* CdHgPCl (space group Pmm2), +2.4% biaxial strain in the (010) plane: PBE+D3(BJ) E(ε) − E(0) 6.134 meV/atom, average in-plane stress (σ_xx + σ_yy)/2 (tensile > 0) 1.407 GPa
* molybdenum rhenium sulfide (MoReS4), ultrathin sheet, +1.6% biaxial strain in its plane: MACE-MPA-0 (machine-learned potential) E(ε) − E(0) 9.518 meV/atom, mean in-plane 2D stress (positive = tensile) 3.047 N/m
* chromium molybdenum oxide (CrMoO6) (space group P2_1/m, no. 11), -2.25% biaxial strain in the (001) plane: rev-vdW-DF2 E(ε) − E(0) 5.234 meV/atom, average in-plane stress (σ_xx + σ_yy)/2 (tensile > 0) -2.952 GPa
* Co4B3 (space group C2/c), -1.5% biaxial strain in the (100) plane: MACE-MPA-0 (machine-learned potential) E(ε) − E(0) 6.079 meV/atom, average in-plane stress (σ_xx + σ_yy)/2 (tensile > 0) -8.121 GPa